Computed values

BiNi2FeO6 (R3) by r2SCAN+U -> avg. Bader vol. (Bi) 12.8 Å^3, avg. Bader vol. (Ni) 8.8 Å^3, avg. Bader vol. (Fe) 8.0 Å^3, avg. Bader vol. (O) 11.9 Å^3
PbPdP2O7 (Pnma) by r2SCAN meta-GGA -> avg. Bader vol. (Pb) 21.9 Å^3, avg. Bader vol. (Pd) 15.9 Å^3, avg. Bader vol. (P) 2.8 Å^3, avg. Bader vol. (O) 15.1 Å^3